## clean TiN (100) facet, full inhibitor layer of pentanenitrile (bound by BuCN → C5H8N* + ½ H2), grafting density 2.8 molecules/nm², 1.78 nm² simulation cell
r²SCAN+rVV10 results
remark: this method missed its lab check on layers' densities and losses
mean reaction energy per molecule: -1.27 eV
reaction energy of putting back the most weakly held molecule: -1.27 eV

## reaction Ni(dmap)2(g) + SiH4(g) → NiSi(s) + 2 CH3N(CH3)CH2C(CH3)O(g) + 3 H2(g), dmap: 1-dimethylamino-2-propoxide
CCSD(T) with measured sublimation enthalpies and rev-vdW-DF2's formation energy of the solid results
reaction enthalpy at 298 K: 0.15 eV

## β-Si3N4(0001) with 6.0 NH2 and 6.0 NH per nm², reaction N-H* + GaMe3 → N-GaMe2* + CH4 (first ligand exchange), 1.50 nm² cell
transition-state theory on HSE06-D3(BJ)//r²SCAN+rVV10 results
remark: r2SCAN+rVV10 missed its lab check on barriers
log10 of the rate of crossing the barrier in s⁻¹ (from the gas at 1 Torr, per free site, 200 °C): -3.6
log10 of the rate of crossing the barrier in s⁻¹ (from the gas at 1 Torr, per free site, 300 °C): -3.1
log10 of the rate of crossing the barrier in s⁻¹ (from the gas at 1 Torr, per free site, 400 °C): -2.7
log10 of the rate constant of crossing the barrier in s⁻¹ (from the adsorbed state, 100 °C): -5.0
log10 of the rate constant of crossing the barrier in s⁻¹ (from the adsorbed state, 200 °C): -1.2
log10 of the rate constant of crossing the barrier in s⁻¹ (from the adsorbed state, 300 °C): 1.2

## cleavage of the Ga–P bond by HF in water for the GaCl2(H2O)-PH2 cluster model of GaP, microsolvated by 3 extra waters, 1 mol/L etchant, metal binds the entering ligand first
PBE0-D3(BJ)/SMD//B3LYP-D4 results
remark: this method missed its lab check; the change with temperature is unreliable; the metal has fewer neighbors than in many solids, so may react far more easily than its film; the metal may hold too few waters; ωB97M-V's barriers on metals are below measured ones
log10 of the Eyring rate per bond in s⁻¹ (80 °C, 1 mol/L of etchant): 6.8